Computed values

Q: What does r2SCAN+rVV10 give for a single Cu adatom at a B step (with a triangular microfacet) of Zr(0001) (remark: this method missed its lab check on metal adatoms; the slab's magnetism may be an artefact)?
A: The adsorption energy at the step's foot, from the free atom (negative if bound) is -4.273 eV.